Sc₃FeRu₄ in #123 was studied in r²SCAN, where its mass density equals 7.98 g/cc, its energy above the lowest-energy combination of other phases equals 53 meV/atom, its cohesive energy of the solid equals 5.62 eV per atom and its DOS at the Fermi level equals 0.73 per eV per atom.
Within r²SCAN, Mg₂SbN₃ in #67 (no spin) is found to have a mean atomic volume of 13.2 A^3/atom.
Within r²SCAN, a (111) slab of Zr₃VPd₄Pb₄ in #215 is found to have a surface energy σ of 1.41 J/m^2.
Within r²SCAN, LiZnMoO₄F in #58 (no spin) is found to have a formation energy from the elements of -2.23 eV per atom.
Within r²SCAN, Ba₃Ca₅Si₄ in #6 is found to have a magnetic moment of 0.00 Bohr magnetons per atom.
Sr₃ZrO₅ in #118 was studied in r²SCAN, where its magnetic moment equals 0.00 Bohr magnetons per atom.
Within r²SCAN, Ni₅B₃ in #15 is found to have a mass density of 7.99 g/cc, an energy above the lowest-energy combination of other phases of 7 meV/atom, a cohesive energy of the solid of 5.51 eV per atom and a DOS at the Fermi level of 0.45 per eV per atom.
Within r²SCAN, RuAl₂Sn₄ in #10 is found to have a mass density of 6.24 g/cc, an energy above the lowest-energy combination of other phases of 343 meV/atom, a cohesive energy of the solid of 3.78 eV per atom and a DOS at the Fermi level of 0.48 per eV per atom.
Within r²SCAN, bismuth niobate (BiNbO₄) in #36 is found to have a magnetic moment of 0.00 Bohr magnetons per atom.
BaYNiO₄ in #12 was studied in r2SCAN+U, where its formation energy from the elements equals -2.67 eV per atom.
YCo₃Ag₃ in #63 was studied in r²SCAN (remark: the magnetic order is undecided), where its saturation magnetization equals 0.54 T, its spin polarization ratio at the Fermi energy (absolute value) equals 39 % and its energy of the lowest non-ferromagnetic order relative to the ferromagnetic state equals 0.0 meV per magnetic atom.
Na₄Ni₂O₃ in #25 was studied in r²SCAN, where its mean atomic volume equals 14.2 A^3/atom.
A (011) slab of Cs₂MgAu₄ in #62 was studied in r²SCAN, where its surface energy σ equals 0.30 J/m^2.
Within r2SCAN+U, CuVF₄ in #14 is found to have a mean atomic volume of 13.8 A^3/atom.
Within r²SCAN, Cs₅Au₆ in #123 is found to have a shear modulus of 10 GPa and a modulus of elasticity in tension of 25 GPa.
Within r²SCAN, VRu2B in P-1 is found to have a calculated band gap of 0.00 eV.
Within r²SCAN, Sc₃Si₅ in #43 (no spin) is found to have a mass density of 3.36 g/cc, a cohesive energy of the solid of 5.05 eV per atom and a DOS at the Fermi level of 0.337 per eV per atom.
Within r²SCAN, NbCr₂C₂ in #63 is found to have a magnetic moment of 0.00 Bohr magnetons per atom.
Ag₂HfSiO₅ in #129 was studied in r²SCAN, where its formation energy from the elements equals -2.23 eV per atom.
Within r²SCAN, RbLi(NO3)2 in P212121 is found to have a mass density of 2.54 g/cc and a cohesive energy of the solid of 3.92 eV per atom.
Within r²SCAN, BaGa₂GeTe₅ in #139 is found to have a formation energy from the elements of -0.42 eV per atom.
TaVO4F2 in P1 was studied in r²SCAN, where its shear modulus equals 18 GPa and its modulus of elasticity in tension equals 42 GPa.
Within r²SCAN, the (10-13) surface of VN in P63/mmc is found to have a workfunction of 3.93 eV. In experiments on VN (Fm-3m), the work function is 2.75 eV (thermionic emission).
Cs₂ZnOF₂ in #63 was studied in r²SCAN, where its magnetic moment equals 0.00 Bohr magnetons per atom.